Computed values

Within HSE, BaAsF (space group Cmcm) (+1% (001) biaxial strain) is found to have an energy relative to the unstrained cell of 1.521 meV/atom and a mean in-plane stress, positive in tension of 0.944 GPa.
ZnTe (uniaxial strain ε = -1.2% along [110]) was studied in Stillinger-Weber (force field), where its energy relative to the unstrained cell equals 0.692 meV/atom and its uniaxial stress, positive in tension equals -0.670 GPa.
K<sub>4</sub>ZnSb<sub>2</sub> (space group R-3m) (-2% (10-10) biaxial strain) was studied in GGA-PBEsol, where its energy relative to the unstrained cell equals 3.455 meV/atom and its mean in-plane stress, positive in tension equals -0.644 GPa.
ordered Ge<sub>0.25</sub>Si<sub>0.75</sub> (space group P-6m2) (-2% (0001) biaxial strain) was studied in GFN1-xTB (tight binding), where its energy relative to the unstrained cell equals 10.43 meV/atom and its mean in-plane stress, positive in tension equals -3.806 GPa.
Within MACE-MPA-0 (machine-learned potential), anti-ReO3 Cu<sub>3</sub>N (+2.4% (110) biaxial strain) is found to have an energy relative to the unstrained cell of 7.139 meV/atom and a mean in-plane stress, positive in tension of 3.406 GPa.
TiAg<sub>3</sub> (space group P6<sub>3</sub>/mmc) (-2% (0001) biaxial strain) was studied in r²SCAN (remark: doubtful), where its energy relative to the unstrained cell equals 10.26 meV/atom and its mean in-plane stress, positive in tension equals -4.893 GPa.
Within LDA, Zr<sub>2</sub>SnS<sub>2</sub>Se<sub>4</sub> (space group P3m1) (uniaxial strain ε = +1.2% along [11-20]) is found to have an energy relative to the unstrained cell of 1.120 meV/atom and a uniaxial stress, positive in tension of 1.331 GPa.
Within SevenNet-0 (machine-learned potential), ordered Ga<sub>0.75</sub>Al<sub>0.25</sub>P<sub>0.5</sub>Sb<sub>0.5</sub> (space group Cmm2) (ε = +4.5% along [001], all other strain components zero) is found to have an energy relative to the unstrained cell of 12.67 meV/atom and a uniaxial stress, positive in tension of 3.487 GPa.
Within PET-OMat-S (machine-learned potential), CaScLi<sub>2</sub>Ga<sub>2</sub> (space group P-3m1) (+1.5% (0001) biaxial strain) is found to have an energy relative to the unstrained cell of 2.968 meV/atom and a mean in-plane stress, positive in tension of 1.470 GPa.
In2Al2As3Sb (space group R3m) (+3% uniaxial strain along [1-100]) was studied in GGA-PBEsol, where its energy relative to the unstrained cell equals 5.006 meV/atom and its uniaxial stress, positive in tension equals 2.122 GPa.
BaScSiF (space group P4/nmm) (-1.5% (100) biaxial strain) was studied in HISS, where its energy relative to the unstrained cell equals 3.388 meV/atom and its mean in-plane stress, positive in tension equals -1.473 GPa.
rhombohedral Al4C3 (space group R-3m) (+3.38% shear strain between [1-100] and [0001]) was studied in r²SCAN, where its energy relative to the unstrained cell equals 4.782 meV/atom and its shear stress equals 3.974 GPa.
D1a MoNi<sub>4</sub> (-3% (001) biaxial strain) was studied in SevenNet-0 (machine-learned potential), where its energy relative to the unstrained cell equals 11.31 meV/atom and its mean in-plane stress, positive in tension equals -5.554 GPa.
CdSiN<sub>2</sub> (space group I-42d) (-1.5% (001) biaxial strain) was studied in r²SCAN, where its energy relative to the unstrained cell equals 3.886 meV/atom and its mean in-plane stress, positive in tension equals -3.455 GPa.
Within PET-OMat-S (machine-learned potential), CoPd<sub>5</sub> (space group P-62m) (+1.5% (10-10) biaxial strain) is found to have an energy relative to the unstrained cell of 4.677 meV/atom and a mean in-plane stress, positive in tension of 3.454 GPa.
LaH<sub>2</sub>I (space group R-3m) (under +3% shear between [11-20] and [1-100]) was studied in rVV10, where its energy relative to the unstrained cell equals 2.069 meV/atom and its shear stress equals 1.052 GPa.
Within rVV10, WMo3Se4Te4 (space group P3m1) (+3.38% shear strain between [1-100] and [11-20]) is found to have an energy relative to the unstrained cell of 4.474 meV/atom and a shear stress of 1.775 GPa.
Within mBEEF, ordered KLiSe<sub>0.5</sub>Te<sub>0.5</sub> (space group P4mm) (uniaxial strain ε = -2.4% along [110]) is found to have an energy relative to the unstrained cell of 2.931 meV/atom and a uniaxial stress, positive in tension of -1.395 GPa.
Within r²SCAN, GeSi7 (space group P-4m2) (-1.5% uniaxial strain along [001]) is found to have an energy relative to the unstrained cell of 1.896 meV/atom and a uniaxial stress, positive in tension of -1.935 GPa.
Within r²SCAN, calcium titanate-type MgAl<sub>2</sub>O<sub>4</sub> (uniaxial strain ε = +2.25% along [100]) is found to have an energy relative to the unstrained cell of 6.282 meV/atom and a uniaxial stress, positive in tension of 10.27 GPa.
Within PET-OMAD-S (machine-learned potential), ordered Na<sub>0.5</sub>Li<sub>0.5</sub>InTe<sub>2</sub> (space group I-4) (under +3% shear between [001] and [100]) is found to have an energy relative to the unstrained cell of 0.829 meV/atom and a shear stress of 0.233 GPa.
Within r²SCAN, MgGaAlSeSTe<sub>2</sub> (space group P1) (+1% (010) biaxial strain) is found to have an energy relative to the unstrained cell of 1.168 meV/atom and a mean in-plane stress, positive in tension of 0.657 GPa.
RbK2LaBr6 (space group R3, no. 146) (+0.5% biaxial strain in the (0001) plane) was studied in GGA-PBEsol, where its energy relative to the unstrained cell equals 0.118 meV/atom and its mean in-plane stress, positive in tension equals 0.093 GPa.
Within MACE-MPA-0 (machine-learned potential), Sr2Ir2AlSi (space group P4mm) (-3% biaxial strain in the (001) plane) is found to have an energy relative to the unstrained cell of 18.76 meV/atom and a mean in-plane stress, positive in tension of -4.054 GPa.